First-principles data

r2SCAN+rVV10 gives In2SeS2 [P-3m1, trigonal] an electron mass (in the ab plane) of 0.23 m_e and an electron mass (along c) of 0.38 m_e.

r2SCAN shifted to the HSE06 gap predicts that KGdGe2O6 [C2/c, monoclinic] has a refractive index at long wavelengths of 1.74, an electronic permittivity of 3.02, a refractive index at 589 nm of 1.76, a birefringence at long wavelengths of 0.040, a birefringence at 589 nm of 0.042 and a Abbe number of 50.

r2SCAN+rVV10 predicts that Rb2ZrTiS5 [Cmc2_1, orthorhombic] has a nearest neighbours (Ti–S) of 2.14 Å, a nearest neighbours (Zr–S) of 2.32 Å and a nearest neighbours (Rb–S) of 3.23 Å.

r2SCAN gives RbPuV2O8 [C2/m, monoclinic] a hole mass (along b) of 1.2 m_e and a hole mass (along a) of 6.6 m_e.

r2SCAN gives Sr4ZnGa3 [Imm2] a nearest neighbours (Ga–Ga) of 2.65 Å, a nearest neighbours (Zn–Ga) of 2.68 Å, a nearest neighbours (Sr–Zn) of 3.24 Å and a nearest neighbours (Sr–Ga) of 3.28 Å.

r2SCAN gives Ca4Ag5Si3 [Cm, monoclinic] an electrons per atom (filled shells, Ag 4d) of 9.8, a band centre from the Fermi level (filled shells, Ag 4d) of -5.35 eV, an electrons per atom (filled shells, Si 3p) of 3.7 and a band centre from the Fermi level (filled shells, Si 3p) of -2.67 eV.

r2SCAN predicts that orthorhombic gadolinium scandium oxide has a mean Bader charge (Gd) of 2.14 e, a mean Bader charge (Sc) of 2.08 e and a mean Bader charge (O) of -1.40 e.

r2SCAN predicts that Ni2As [Cmc21] has a unscreened plasma energy of free electrons of 2.95 eV, a least unscreened plasma energy over polarisations of 2.81 eV, a lowest plasmon of 20.22 eV, a plasmonic quality −ε1/ε2 at 633 nm of 0.18, a sunlight absorbed by an opaque piece of 41 % and a daylight through a 10 nm film of 23 %.